Simulation summary

HSE06 on r²SCAN geometries gives an O atom (bonded to 2 Ga and 1 Zn; 3.10 Å from the defect) at interstitial H (charge +1; as a hydroxyl; nearest metals Ga at 2.3 Å, Zn at 2.5 Å, Zn at 2.7 Å, In at 2.8 Å and In at 3.5 Å) in a-InGaZnO$_4$ cooled at a rate of 270 × 10¹² K/s (remark: such values missed their lab check; a learned potential made the glass; includes a lasting rearrangement of the glass) a nuclear quadrupole coupling constant C_Q of ¹⁷O of 5.20 MHz.
LAK on r²SCAN geometries gives an O atom (of a hydroxyl; neighbours In at 2.21 Å (which has 6 O), In at 2.25 Å (5 O); H at 0.977 Å; 0.98 Å from the defect) at interstitial H (charge +1; as a hydroxyl; nearest metals Ga at 2.4 Å, In at 2.6 Å, In at 2.7 Å, In at 2.9 Å and In at 3.0 Å) in In-Ga-Zn oxide (amorphous, 1:2:1 metal atomic ratio) (remark: such values missed their lab check; a learned potential made the glass; the sign means little, as η is near 1) a nuclear quadrupole coupling constant C_Q of ¹⁷O of 6.02 MHz and a quadrupolar asymmetry of 0.96.
LAK on r²SCAN geometries predicts that an O atom (bonded to 3 In and 1 Zn; 2.42 Å from the defect) at an O vacancy (charge +2; the missing O was bonded to 2 In and 2 Zn; nearest metals In at 2.2 Å, Zn at 2.3 Å, Zn at 2.4 Å, In at 2.5 Å and In at 3.4 Å) in amorphous In-Ga-Zn oxide (In:Ga:Zn = 4:2:3) (remark: such values missed their lab check; a learned potential made the glass) has a nuclear quadrupole coupling constant C_Q of ¹⁷O of -3.24 MHz.
HSE06 on r²SCAN geometries gives an O atom (bonded to 3 In and 1 Zn at 1.99 to 2.28 Å) in In-Ga-Zn oxide (amorphous, 4:1:1 metal atomic ratio) (defect-free, quenched sample 3) (remark: such values missed their lab check; a learned potential made the glass) a nuclear quadrupole coupling constant C_Q of ¹⁷O of -1.27 MHz.
HSE06 on r²SCAN geometries gives an O atom (bonded to 4 In at 2.13 to 2.37 Å) in amorphous In2O3 (defect-free, quenched sample 2) (remark: such values missed their lab check; a learned potential made the glass) a nuclear quadrupole coupling constant C_Q of ¹⁷O of 1.14 MHz.
r²SCAN with semicore states predicts that an O atom (bonded to 1 Ga and 2 Zn at 1.82 to 1.97 Å) in amorphous In-Ga-Zn oxide (In:Ga:Zn = 1:3:2) (defect-free, quenched sample 4) (remark: such values missed their lab check; a learned potential made the glass) has a nuclear quadrupole coupling constant C_Q of ¹⁷O of 4.00 MHz.
HSE06 on r²SCAN geometries gives an O atom (bonded to 2 In and 1 Ga at 1.87 to 2.14 Å) in amorphous In-Ga-Zn oxide (In:Ga:Zn = 2:1:1) (defect-free, quenched sample 6) (remark: such values missed their lab check; a learned potential made the glass) a nuclear quadrupole coupling constant C_Q of ¹⁷O of 5.23 MHz.
HSE06 on r²SCAN geometries gives an O atom (bonded to 1 In and 2 Ga; 3.05 Å from the defect) at an O vacancy (charge +2; the missing O was bonded to 3 In and 1 Ga; nearest metals In at 2.1 Å, Ga at 2.1 Å, In at 2.4 Å, In at 2.7 Å and Ga at 3.1 Å) in a-InGaO (In:Ga = 2:1) (remark: such values missed their lab check; a learned potential made the glass) a nuclear quadrupole coupling constant C_Q of ¹⁷O of 4.18 MHz.
LAK on r²SCAN geometries predicts that an O atom (bonded to 1 In and 2 Ga; 3.12 Å from the defect) at interstitial H (charge -1; as H on metal; nearest metals In at 1.9 Å, In at 2.0 Å, Zn at 2.8 Å, In at 2.9 Å and Ga at 3.2 Å) in amorphous In-Ga-Zn oxide (In:Ga:Zn = 1:4:1) (remark: such values missed their lab check; a learned potential made the glass; usually not the lowest form at this charge) has a nuclear quadrupole coupling constant C_Q of ¹⁷O of 4.11 MHz.
LAK on r²SCAN geometries predicts that an O atom (bonded to 2 In, 1 Ga and 1 Zn; 3.30 Å from the defect) at interstitial H (charge -1; as a hydroxyl; nearest metals Ga at 2.3 Å, In at 2.4 Å, In at 2.6 Å, Zn at 2.7 Å and In at 2.9 Å) in In-Ga-Zn oxide (amorphous, 2:1:2 metal atomic ratio) (remark: such values missed their lab check; a learned potential made the glass; metals trap two of the electrons, and in HSE06 such forms are almost never as stable as charge +1) has a nuclear quadrupole coupling constant C_Q of ¹⁷O of -1.97 MHz.
HSE06 on r²SCAN geometries gives an O atom (bonded to 1 In and 3 Zn; 3.32 Å from the defect) at an O vacancy (charge 0; the missing O was bonded to 1 Ga and 2 Zn; nearest metals Ga at 1.5 Å, Zn at 1.6 Å, Zn at 1.7 Å, Zn at 3.2 Å and Ga at 3.3 Å) in In-Ga-Zn oxide (amorphous, 1:1:2 metal atomic ratio) (remark: such values missed their lab check; a learned potential made the glass) a nuclear quadrupole coupling constant C_Q of ¹⁷O of -3.10 MHz.
r2SCAN predicts that an O atom (bonded to 2 In and 1 Ga; to 2 In and 2 Ga without the defect; 3.35 Å from the defect) at an O vacancy (charge 0; the missing O was bonded to 2 In and 1 Zn; nearest metals In at 2.0 Å, Zn at 2.1 Å, In at 2.6 Å, In at 2.7 Å and Ga at 3.4 Å) in In-Ga-Zn oxide (amorphous, 3:1:1 metal atomic ratio) (remark: such values missed their lab check; a learned potential made the glass; it may ionize in a larger cell) has a nuclear quadrupole coupling constant C_Q of ¹⁷O of 4.46 MHz and a quadrupolar asymmetry of 0.62.
HSE06 on r²SCAN geometries gives an O atom (bonded to 3 Ga; 2.94 Å from the defect) at an O vacancy (charge 0; the missing O was bonded to 2 Ga and 1 Zn; nearest metals Ga at 1.4 Å, Zn at 1.8 Å, Ga at 2.1 Å, Ga at 3.3 Å and Zn at 3.3 Å) in amorphous Ga-Zn oxide (Ga:Zn = 1:1) (remark: such values missed their lab check; a learned potential made the glass) a nuclear quadrupole coupling constant C_Q of ¹⁷O of 6.07 MHz.
r2SCAN gives an O atom (bonded to 3 Ga; 3.16 Å from the defect) at an O vacancy (charge 0; the missing O was bonded to 2 Ga; nearest metals Ga at 1.3 Å, Ga at 1.6 Å, Ga at 3.0 Å, Ga at 3.5 Å and Ga at 3.7 Å) in amorphous Ga$_2$O$_3$ (remark: such values missed their lab check; a learned potential made the glass; includes a lasting rearrangement of the glass) a nuclear quadrupole coupling constant C_Q of ¹⁷O of 5.24 MHz and a quadrupolar asymmetry of 0.65.
LAK on r²SCAN geometries gives an O atom (bonded to 1 Ga and 3 Zn; 3.94 Å from the defect) at interstitial H (charge -1; as a hydroxyl; nearest metals Zn at 2.4 Å, Zn at 2.5 Å, Zn at 2.6 Å, Ga at 2.6 Å and Zn at 3.0 Å) in In-Ga-Zn oxide (amorphous, 1:3:6 metal atomic ratio) (remark: such values missed their lab check; a learned potential made the glass; metals trap two of the electrons, and in HSE06 such forms are almost never as stable as charge +1; includes a lasting rearrangement of the glass) a nuclear quadrupole coupling constant C_Q of ¹⁷O of 1.44 MHz.
r²SCAN with semicore states predicts that an O atom (bonded to 1 In and 2 Ga at 1.83 to 2.15 Å) in a-InGaO (In:Ga = 1:2) (defect-free, quenched sample 2) (remark: such values missed their lab check; a learned potential made the glass) has a nuclear quadrupole coupling constant C_Q of ¹⁷O of 6.26 MHz.